We ran MS-PBEl on TiTa2MoO6 (R3) and found that its calculated band gap Eg is 0.00 eV.